First-principles data

Within r2SCAN meta-GGA, tetragonal Nb₃Hf₂Si₄ (P4₁2₁2) is found to have a volume per atom of 16 Å³/atom.

Within r2SCAN meta-GGA, Y6O (Pnma) is found to have a volumetric mass density of 4.67 g cm⁻³, a ΔE vs. competing phases of 67 meV per atom, an atomization energy per atom of 4.79 eV/atom and a total density of states (TDOS) at E_F of 0.74 per eV per atom.